Simulation summary

[r2SCAN+rVV10] CaMg8Ga4 [I4/mmm]: bulk modulus B_0 = 48 GPa
[r²SCAN] Dy2Zr2N3 [C2/m] (remark: 4f moments left out): net magnetic moment μ = 0.00 μB/atom
[r²SCAN] CuTaO3 [C2/m], neutral O vacancy: vacancy-induced change in total magnetic moment = 0.00 μB
[r²SCAN] MnPt2 (112) surface [I41/amd]: γ_surf = 2.06 J m⁻²